Within DFT-PBEsol, NbMo₃ in Fm3̄m is found to have a phonon contribution to the resistivity at T = 300 K along the best-conducting axis, including spin-orbit effects of 5.76 micro-ohm cm, a resistivity anisotropy ρ_max/ρ_min with SOC of 1.00, a phonon contribution to the resistivity at 77 K (Ziman formula, spin-orbit effects included) of 0.59 micro-ohm cm, a temperature coefficient of the phonon-limited resistivity at 300 K with spin-orbit coupling of 0.385 % per K, a Drude scattering time τ at 300 K (with SOC) of 14.5 fs and a Drude plasma frequency ω_p from PBEsol with SOC of 7.66 eV.